Simulation summary

Within SevenNet-l3i5 (machine-learned potential), ZnSiO3 (R32) (+1% biaxial strain in the (0001) plane) is found to have a strain energy of 2.551 meV/atom and a mean in-plane stress (negative in compression) of 4.385 GPa.
Within LDA, SiO2 (P3121) (+2.4% biaxial strain parallel to (0001)) is found to have a strain energy of 2.663 meV/atom and a mean in-plane stress (negative in compression) of 1.781 GPa.
Within MACE-MPA-0 (machine-learned potential), RuCoNi2Si8 (R-3m) (+3.6% biaxial strain in the (11-20) plane) is found to have a strain energy of 19.57 meV/atom and a mean in-plane stress (negative in compression) of 6.064 GPa.
Within PBE, Mn2AlB2 MAB phase (uniaxial ε_[100] = +2.4%, ε_⊥ = 0) (remark: doubtful) is found to have a strain energy of 6.998 meV/atom.
Within PET-OMat-S (machine-learned potential), PbSb2O6 (P-31m) (+0.8% biaxial strain in the (10-10) plane) is found to have a strain energy of 0.905 meV/atom and a mean in-plane stress (negative in compression) of 1.180 GPa.
Within PBE, rhombohedral LaGaO3 (-1.2% biaxial strain parallel to (0001)) is found to have a strain energy of 4.084 meV/atom and a mean in-plane stress (negative in compression) of -4.279 GPa.
SnZrO3 (R3m) (+0.5% biaxial strain parallel to (0001)) was studied in PBEsol, where its strain energy equals 0.529 meV/atom and its mean in-plane stress (negative in compression) equals 1.321 GPa.
Within SevenNet-l3i5 (machine-learned potential), rhombohedral Cr2Se3 (+2.4% biaxial strain in (0001), no Poisson relaxation) is found to have a strain energy of 10.91 meV/atom and a mean in-plane stress (negative in compression) of 3.395 GPa.
ZrTiNbN3 (Imm2) (under uniaxial strain of -0.75% in the [100] direction) was studied in PET-OMAD-S (machine-learned potential), where its strain energy equals 0.530 meV/atom and its σ (uniaxial, tension positive) equals -2.234 GPa.
InSc2AlO6 (R3) (+1% biaxial strain parallel to (0001)) was studied in PBE (remark: doubtful: it includes the strain energy of another functional's geometry), where its strain energy equals -8.293 meV/atom.
NbW6 (Fmmm) (uniaxial ε_[100] = -3%, ε_⊥ = 0) was studied in GFN1-xTB (tight binding), where its strain energy equals 20.04 meV/atom and its σ (uniaxial, tension positive) equals -13.43 GPa.
Within MACE-MPA-0 (machine-learned potential), Cd3S2Se (Cm) (-2.25% biaxial strain parallel to (100)) is found to have a strain energy of 4.959 meV/atom and a mean in-plane stress (negative in compression) of -1.288 GPa.
Sn3GeSi2N8 (Pm) (+1% biaxial strain parallel to (100)) was studied in MACE-MPA-0 (machine-learned potential), where its strain energy equals 1.807 meV/atom and its mean in-plane stress (negative in compression) equals 2.107 GPa.
MgZn2O3 (P3m1) (-1% biaxial strain parallel to (0001)) was studied in CHGNet 0.3.0 (machine-learned potential), where its strain energy equals 1.340 meV/atom and its mean in-plane stress (negative in compression) equals -1.757 GPa.
Sn2SiGeO8 (Pmmm) (+2% biaxial strain in (001), no Poisson relaxation) was studied in rigid-ion Morse (force field), where its strain energy equals 15.75 meV/atom and its mean in-plane stress (negative in compression) equals 11.52 GPa.
In3GaN4 (P63mc) (-1% biaxial strain in the (10-10) plane) was studied in MACE-MPA-0 (machine-learned potential), where its strain energy equals 2.081 meV/atom and its mean in-plane stress (negative in compression) equals -2.245 GPa.